{"formula": "hydroxylated α-Al2O3(0001) termination with 15.3 μ-OH/nm²", "case": "Al atom (bonded to 3 H and N, and to O of the surface) of intact adsorbed AlH3(NMe3), 0.73 nm⁻² coverage", "xc": "r2SCAN ΔSCF on r2SCAN+rVV10 geometries", "remark": "its lab check passed, but had no case like this", "Al 2p3/2 relative binding energy (substrate line set to zero) [eV]": -0.12, "initial-state Al 2p3/2 chemical shift referenced to the substrate signal [eV]": 0.01, "final-state relaxation term in BE(Al 2p3/2) − BE(substrate Al 2p3/2) [eV]": -0.13}